First-principles data

Task: estimate the revTPSS result for Pb2BiNbO6 (space group P4/mmm) (remark: doubtful: it includes the strain energy of another functional's geometry).
Answer: heat of formation -1.42 eV per atom

Q: What does GGA-PBE give for CrAu4 (space group I4/m) (on the lattice of TiAu4)?
A: The ⟨d_NN⟩ is 2.864 Å and the average distance from the Cr site to its 12 nearest neighbors is 2.896 Å.